Formula  Space group  System  Theory  V/N [A^3/atom]
PbMg2Se2Te  Immm, No. 71  ε_[001] = +0.75%, uniaxial  PBEsol  25.4
Ca4Ni4Si3Ge  R3, No. 146  (0001) in-plane biaxial strain of +1.5%  PBEsol  19.1
K2Ga3  I4/mmm, No. 139  -  PBEsol  26.9
Ir2P5O12  C2/m, No. 12  -  PBEsol  13.1